crystal, symmetry, theory, nearest-neighbour bond length d(Tl–F) [Å], nearest-neighbour bond length d(Rb–F) [Å], nearest-neighbour bond length d(Cs–F) [Å]
Cs3RbTl2F6, C2/m, r²SCAN, 2.80, 2.83, 2.95